Cd-site Ga in ordered Cd0.8Hg0.2Te in I-4, No. 82 (substituted fraction x = 1/12) was studied in DFT (PBEsol), where its a-axis length equals 10.26 Å, its c-axis lattice parameter equals 6.497 Å, its avg. dopant–NN distance (4 neighbors) equals 2.709 Å and its relative change in volume per atom equals -0.071 %.